{"compound": "tetragonal CsAuCl3 perovskite", "space_group": "I4/mmm", "method": "HSEsol", "net magnetization [μ_B/atom]": 0.00}
{"compound": "Mn2Na3Sb2As2", "space_group": "P4mm", "method": "GGA-PBE", "net magnetization [μ_B/atom]": 0.00}